Calculated properties

Formula, Symmetry, Theory, Result
Pb2K2Te2Se, C2/m, r²SCAN+rVV10, conduction-band density-of-states effective mass 0.69 m0; effective conduction band density of states (300 K) 1.5e+19 per cm³; gap to the next-higher conduction band 0.43 eV; effective mass (holes) 0.41 m0; density of states effective mass of holes 1.0 m0; effective density of states in the valence band at 300 K 2.6e+19 per cm³
ScBaKCl6, P-31c, r²SCAN+rVV10, conduction-band density-of-states effective mass 36 m0; effective conduction band density of states (300 K) 5.5e+21 per cm³; gap to the next-higher conduction band 0.00 eV; effective mass (holes) 2.9 m0; density of states effective mass of holes 3.5 m0; effective density of states in the valence band at 300 K 1.7e+20 per cm³
TlRb3S3, C2/m, r²SCAN+rVV10, occupied S 3p band centre relative to the VBM -0.77 eV
MnTl2SnPo4, I-42m, r²SCAN+rVV10, Néel transition temperature 28 K; mean-field ordering temperature 46 K; Weiss constant θ -102 K; magnon energy bandwidth 6.7 meV; maximum spin wave speed c_max 4.3 km s⁻¹
EuNa3I6, C2, r²SCAN+rVV10, mean atomic volume 37.9 Å^3/atom
SnCuPt4, C2/m, r2SCAN, E_form -0.23 eV per atom
CuCo8Zr3, R3m, r2SCAN, "normalized volume derivative of the magnetic moment, (V/M)(dM/dV) 1.42; inverse volume compressibility 163 GPa"
C13H8BrI2NO, P-1, HSE06, calculated E_gap 2.76 eV